According to r2SCAN meta-GGA, Sr6AsP2At3 (C2/c) (remark: doubtful) has an electron effective mass of 0.45 m_e.

At the PET-MAD-S 1.6+D3(BJ) (machine-learned potential) level, BIn3P2Sb2 (No. 8) shows a lowest optical phonon at the zone centre (negative if imaginary) of 36.41 cm⁻¹.